Computed values

formula; space group; functional; V/N [Å³/atom]
RbLiIrF6; P312; GGA-PBEsol; 16.5